Simulation summary

Q: What does DFT (r2SCAN) give for a Ga atom (bonded to 4 O; 3.59 Å from the defect) at interstitial H (charge +1; as a hydroxyl; nearest metals Ga at 2.3 Å, Zn at 2.5 Å, Zn at 2.9 Å, In at 3.0 Å and In at 3.1 Å) in amorphous multicomponent oxide with In, Ga and Zn cations in a mole ratio of 2:2:1 (remark: such values missed their lab check; a learned potential made the glass)?
A: The quadrupole coupling C_Q of ⁷¹Ga is 14.8 MHz and the field-gradient asymmetry η is 0.60.

Q: What does r2SCAN+rVV10 give for one Fe atom on a perfect InSe monolayer without a substrate (at the minimum-energy position)?
A: The distance from the sheet's mid-plane is 0.00 Å, the Bader charge of Fe is -0.01 e, the Hirshfeld moment of Fe is 2.13 μB, the net spin moment is 2 μB and the shortest Fe-In distance is 2.65 Å.

Q: What does r2SCAN+rVV10//rev-vdW-DF2 give for adsorbed CH3CHNHCH3 on Rh(111) (remark: the same calculation in rev-vdW-DF2 missed its lab check; the slab's lower magnetic state isn't used)?
A: The formation energy (against CH4(g), NH3(g) and H2(g)) is 1.42 eV.

Task: estimate the DFT (r2SCAN) result for vacancy-assisted diffusion of substitutional Ni on Ta sites in bcc tantalum (path: the lowest for long-range travel) (remark: the same calculation in PBEsol missed its lab check).
Answer: lowest principal value of the saddle's elastic dipole less the ground state's orientation average (positive if it expands the crystal) 1.9 eV, middle principal value of the saddle's elastic dipole less the ground state's orientation average (positive if it expands the crystal) 1.9 eV and highest principal value of the saddle's elastic dipole less the ground state's orientation average (positive if it expands the crystal) 5.8 eV

Q: What does rev-vdW-DF2//r2SCAN+rVV10 give for the reaction As2(g) → As2* (adsorption of a growth species) on otherwise bare Si(001)-2×1 surface with a full top layer of As atoms (slab model with a 2.36 nm² lateral cell) (remark: not checked against measurements; includes a rearrangement of the surface)?
A: The adsorption energy (negative if bound) is -0.52 eV.

Task: estimate the rev-vdW-DF2 result for an ordered monolayer of the sulfonic acid C8H18O3S (R-SO3H → RSO3* + H*, R = octyl, H* on a surface anion) on clean TiO2 anatase (101) (grafting density 5.17 molecules/nm², 2 per simulation cell) (remark: this kind of calculation missed its lab check).
Answer: monolayer thickness (from the uncoated surface's top atom to the molecules', not counting H) 12.1 Å

Task: estimate the DFT (r2SCAN) result for a Ga atom (bonded to 4 O; 3.95 Å from the defect) at interstitial H (charge +1; as a hydroxyl; nearest metals Zn at 2.4 Å, Ga at 2.5 Å, Ga at 2.5 Å, In at 2.6 Å and In at 3.0 Å) in low-density a-InGaZnO4 model with ρ = 5.53 g·cm⁻³ (remark: not checked against measurements; a learned potential made the glass; without the cell's charged background, about 0.2 eV higher per unit of positive charge; with the core hole its sign may differ).
Answer: initial-state Ga 1s binding-energy shift (relative to its element's mean in the defect-free film) 0.24 eV and initial-state Ga 1s binding-energy shift (relative to the same atom without the defect) 0.03 eV

Task: estimate the harmonic transition-state theory on optB88-vdW//rev-vdW-DF2 result for Al(CH3)2Br(a) → Al(CH3)2(a) + Br(a) on the Mo(111) facet (remark: the same calculation in rev-vdW-DF2 missed its lab check on barriers).
Answer: log10 of the forward rate constant in s⁻¹ (200 °C) 10.6, log10 of the forward rate constant in s⁻¹ (300 °C) 10.9, log10 of the forward rate constant in s⁻¹ (400 °C) 11.1, log10 of the backward rate constant in s⁻¹ (300 °C, per site at unit coverages) 8.4 and log10 of the reaction probability per collision from the gas (300 °C) 0.0

Q: What does transition-state theory on HSE06-D3(BJ)//r2SCAN+rVV10 give for the reaction N-H* + Hf(NMe2)4 → N-Hf(NMe2)3* + HNMe2 (Hf(NMe2)4 = tetrakis(dimethylamido)hafnium) at a full inhibitor layer of HCOOH (bound by HCOOH + NH2* → CHO2* + NH3; 4.3 per nm²) on amorphous Si3N4 with 4.3 NH2 and 4.3 NH per nm² (1.16 nm² cell, gas at 10 Pa) (remark: not checked against measurements; an unconfirmed saddle; its edge-sharing tetrahedra may be unusually reactive; one patch of a glass that a learned potential made; the separated products may be too high; the slab has a lower form; with estimated vibrations)?
A: The log10 of the net rate per site in s⁻¹, ignoring competing reactions (150 °C) is -0.6, the log10 of the net rate per site in s⁻¹, ignoring competing reactions (250 °C) is -1.3 and the log10 of the net rate per site in s⁻¹, ignoring competing reactions (350 °C) is -1.8.

Task: estimate the hybrid DFT (HSE06) result for F at an interstitial site (F_i) in magnesium oxide (lowest-energy state along the hop path) (remark: not checked against measurements).
Answer: relaxation volume (charge -1, Fermi level at the valence band top) 19.4 Å³ and relaxation volume (charge -1, Fermi level at the conduction band bottom) 9.1 Å³

Q: What does r2SCAN on HSE06 geometries give for Ga on N's site in wurtzite GaN [P63mc] (charge 0, spin 1, about C3v symmetry, nucleus: Ga with 4 Ga at 2.22 to 2.31 Å, part of the defect and with the most spin) (remark: the isotropic part lacks core polarization; in a test radical the isotropic part was over 25% off the all-electron value)?
A: The isotropic ⁶⁹Ga hyperfine coupling a is -95.8 MHz and the axial ⁶⁹Ga hyperfine coupling b (A∥ = a + 2b) is -69.3 MHz.

Q: What does r2SCAN (VASP) give for As_Si at the (0001) double Shockley stacking fault (2SSF) of type (6,2) in silicon carbide [No. 186] (4H structure, Zhdanov symbol written toward the silicon face, +1 charge state, energy zero at its cubic site in the bulk on the lower-energy side of the polar stacking fault) (remark: not checked against measurements; uncertain by about 0.01 eV from the potential step across the fault)?
A: The site energy (0.9 Å from the fault's middle towards the anion face, in cubic stacking) is 0.088 eV, the site energy (1.6 Å from the fault's middle towards the cation face, in cubic stacking) is 0.153 eV, the site energy (3.5 Å from the fault's middle towards the anion face, in cubic stacking) is 0.023 eV, the site energy (4.1 Å from the fault's middle towards the cation face, in cubic stacking) is 0.221 eV and the site energy (13.5 Å from the fault's middle towards the anion face, in hexagonal stacking) is 0.001 eV.

Q: What does dielectric-dependent range-separated hybrid r2SCAN give for O on Se's site in free-standing monolayer SnSe (puckered) (remark: a charge is only barely stable)?
A: The most stable charge with Fermi level in mid gap is 0.00 e, the highest stable charge is 2 e and the lowest stable charge is -2 e.

Q: What does r2SCAN+rVV10 give for Si(nPr)(OMe)3 adsorbed on amorphous Si2N2O with 1.7 NH2, 3.4 OH and 3.4 NH per nm² (molecularly adsorbed at 0.85 per nm²) (remark: one small patch, and a learned potential made the glass; the surface is metastable, as it has a lower form)?
A: The net Bader charge on the adsorbate is 0.01 e and the vacuum level shift on adsorption is -0.51 eV.

Q: What does harmonic transition-state theory on r2SCAN+rVV10//rev-vdW-DF2 give for the fragmentation of adsorbed Al(C2H5)F into AlF and C2H5 adspecies on Al-terminated Al3Ta(110) (remark: the same calculation in rev-vdW-DF2 missed its lab check on barriers; the saddle has no imaginary mode on a rigid slab; the saddle is mainly another motion than the bond's breaking)?
A: The log10 of the forward rate constant in s⁻¹ (200 °C) is 1.2, the log10 of the forward rate constant in s⁻¹ (300 °C) is 3.3, the log10 of the forward rate constant in s⁻¹ (400 °C) is 4.7 and the log10 of the backward rate constant in s⁻¹ (300 °C, per site at unit coverages) is 10.6.

Q: What does RPBE on r2SCAN+rVV10 geometries give for free-standing monolayer h-BN with a four-atom hole (one N and its three neighbours) whose 6 rim atoms each carry one H, plus one adsorbed Ti atom (remark: the same calculation in r2SCAN+rVV10 missed its lab check)?
A: The binding energy (at its deepest site, against the free atom, positive if bound) is 0.46 eV, the energy relative to the free atom (at the transition state for passing through) is 0.60 eV, the energy relative to an adatom on the pristine sheet (at its deepest site) is -0.09 eV and the energy relative to an adatom on the pristine sheet (at the transition state for passing through) is 0.97 eV.

Task: estimate the r2SCAN ΔSCF on r2SCAN+rVV10 geometries result for an O atom (bonded to H and C, and to Si of the surface; donating an H bond to O) of intact adsorbed acetylacetone (enol) on NiSi(010) (clean surface, Pnma indexing, b = shortest axis) (θ = 0.89 nm⁻²) (remark: its lab check passed, but had no case like this; the thin slab distorts; the surface is metastable, as it has a lower form).
Answer: core-level O 1s binding energy (from the Fermi level, calibrated to one measured line) 533.37 eV

Q: What does r2SCAN+rVV10 give for Mo_5 on clean NiAl(110) (most stable cluster geometry obtained, surface reaction not included) (remark: this method missed its lab check; rests on an intact structure that is metastable against reacting with the surface)?
A: The energy to split into adsorbed clusters of 3 and 2 atoms is 1.49 eV.

Q: What does LAK + Landauer transport give for the asymmetric 90° grain boundary (1 0 1)/(1 1 -2) in MnP-type RhSi (remark: the same calculation in r2SCAN missed its lab check on pure metals' clean boundaries; sensitive to the cell, as the crystal has few channels)?
A: The specific resistance is 7.19 fΩ m², the mean electron reflection probability (incident from the (1 0 1) grain) is 54.6 %, the mean electron reflection probability (incident from the (1 1 -2) grain) is 69.1 % and the Landauer conductance per area is 0.08603 ×10¹⁵ S/m².

Q: What does r2SCAN+rVV10 give for a slab model of the orthorhombic Pca21 Hf0.5Zr0.5O2 (101) surface (free-standing, 8 cation layers) (polar direction c, Hf/Zr/Hf/Zr plane sequence, each surface loses 1 O per 37 Å² cell and gains 2 F per O lost) (remark: not checked against measurements; it may have no barrier to the lower form; only metastable)?
A: The mean bond length of F bound to 1 cation (at the polarization's positive face) is 1.91 Å, the mean Bader charge of F bound to 1 cation (at the polarization's positive face) is -0.70 e, the mean bond length of F bound to 2 cations (at the polarization's positive face) is 2.18 Å, the mean Bader charge of F bound to 2 cations (at the polarization's positive face) is -0.78 e, the mean bond length of O bound to 3 cations (at the polarization's positive face) is 2.11 Å and the mean Bader charge of O bound to 3 cations (at the polarization's positive face) is -1.29 e.

Task: estimate the DFT (r2SCAN) result for Pca2₁ Hf0.5Zr0.5O2 with 6.25% Y on cation sites, compensated by vacancies on 1.56% of O sites (biaxially strained (+2%) (111) film, one Hf15Zr15Y2O63 special quasi-random supercell, monodomain state, direction 1 the long axis and direction 3 the polar axis, with P measured from fluorite) (remark: not checked against measurements).
Answer: piezoelectric constant d33,f of a clamped film (along its normal) 0.11 pm/V

Q: What does RPBE//rev-vdW-DF2 give for the reaction Ir(EtCp)(CO)2(g) → Ir(s) + 19/20 cyclo[C(CHCH3)CHCHCHCH](g) + 2 CO(g) + 7/20 CH4(g) (remark: this method missed its lab check, putting depositions too far uphill)?
A: The electronic reaction energy is 1.84 eV, the reaction free energy with each gas at 1 bar (200 °C) is -0.01 eV, the reaction free energy with each gas at 1 bar (300 °C) is -0.36 eV and the reaction free energy with each gas at 1 bar (400 °C) is -0.70 eV.

Task: estimate the binary-encounter-Bethe (BEB) theory on Hartree-Fock orbitals with an ωB97M-V threshold result for gaseous GaCl2(OH) (name: dichloro(hydroxo)gallium) (remark: not checked against measurements).
Answer: electron-impact ionization rate coefficient (Maxwellian electrons, kT = 2 eV) 1.1e-16 m³/s, electron-impact ionization rate coefficient (Maxwellian electrons, kT = 3 eV) 1.2e-15 m³/s, electron-impact ionization rate coefficient (Maxwellian electrons, kT = 5 eV) 1e-14 m³/s and electron-impact ionization rate coefficient (Maxwellian electrons, kT = 10 eV) 6.1e-14 m³/s

Q: What does r2SCAN+rVV10 give for Mg-Hf codoped zincblende Al0.67Sc0.33N with 8.33% and 8.33% of the cations replaced, respectively (fully relaxed Al24Sc16Hf4Mg4N48 supercell, one special quasi-random structure)?
A: The mean Bader charge of Al is 2.48 e, the mean Bader charge of Sc is 1.86 e, the mean Bader charge of Mg is 1.69 e, the mean Bader charge of Hf is 2.27 e and the mean Bader charge of N is -2.19 e.

Task: estimate the r2SCAN + a Boltzmann size-effect model result for Pd2B [Pnnm] ((011) top surface, current in that plane and perpendicular to [100], single crystal with fully diffuse surfaces) (remark: not checked against measurements; its bulk resistivity comes from a calculation that missed its lab check).
Answer: square-wire resistivity at 295 K (5 nm wide) 31.5 μΩ cm, square-wire resistivity at 295 K (10 nm wide) 22.1 μΩ cm and square-wire resistivity at 295 K (20 nm wide) 17.0 μΩ cm

Q: What does collision theory for hard spheres 5 Å across give for the gas-phase ligand-exchange reaction AlH(CH3)2 + AlI3 → Al(CH3)2I + AlHI2 (remark: not checked against measurements; no saddle was found, and the real rate may be far lower)?
A: The log10 of an upper bound on the rate constant in cm³ molecule⁻¹ s⁻¹ (100 °C, high-pressure limit) is -9.5, the log10 of an upper bound on the rate constant in cm³ molecule⁻¹ s⁻¹ (200 °C, high-pressure limit) is -9.5, the log10 of an upper bound on the rate constant in cm³ molecule⁻¹ s⁻¹ (300 °C, high-pressure limit) is -9.4 and the log10 of an upper bound on the rate constant in cm³ molecule⁻¹ s⁻¹ (400 °C, high-pressure limit) is -9.4.

Q: What does scalar-relativistic ωB97M-V give for the Na–Pt pair (neutral atoms, isolated) (lowest-energy spin-unrestricted solution found) (remark: unlike r2SCAN's)?
A: The net number of unpaired spins (0.7 Å apart) is 3.

Q: What does HSE06 on r2SCAN geometries give for an extra Cu atom in amorphous La2Hf2O7 (charge +2, Fermi level at mid-gap, mean over cells' lowest sites) (remark: not checked against measurements; a learned potential made the glass)?
A: The solution energy (against a free Cu atom) is -1.70 eV.

Q: What does DFT (LDA) give for monoclinic (P21/c) HfO2:Zr, 50% cation substitution, dopants in successive adjacent cation planes perpendicular to the polar phase's c direction (fully relaxed Hf16Zr16O64 supercell) (remark: not checked against measurements)?
A: The mean optical permittivity is 5.14.

Task: estimate the r2SCAN+rVV10 result for (Zn, O)-codoped rock-salt Al0.75Sc0.25N with 4.17% of the cations replaced by Zn and 4.17% of the anions by O (fully relaxed Al34Sc12Zn2N46O2 supercell, one special quasi-random structure).
Answer: effective coordination number of N 5.8, mean bond length of N 2.076 Å, effective coordination number of O 5.5 and mean bond length of O 2.122 Å

Q: What does transition-state theory on HSE06-D3(BJ)//r2SCAN+rVV10 give for AsH3 adsorbed on methyl-terminated amorphous SiO2 with residual OH (2.8 Si-CH3 and 1.4 OH per nm²), a model of SiOCH (1.45 nm² of surface per supercell) (remark: not checked against measurements; one patch of a glass that a learned potential made; the slab may have a lower form)?
A: The Arrhenius activation energy of molecular desorption (250 °C) is 0.38 eV, the log10 of the rate constant of molecular desorption in s⁻¹ (150 °C) is 9.8, the log10 of the rate constant of molecular desorption in s⁻¹ (250 °C) is 10.7, the log10 of the rate constant of molecular desorption in s⁻¹ (350 °C) is 11.2 and the log10 of the rate constant of molecular desorption in s⁻¹ (450 °C) is 11.6.

Q: What does RPBE//rev-vdW-DF2 give for Ni(CO)(a) → Ni(a) + CO(a) on the NiSi2(111) surface terminated by Si (remark: this method puts whole depositions too far uphill)?
A: The reaction energy (each species adsorbed separately) is 1.28 eV.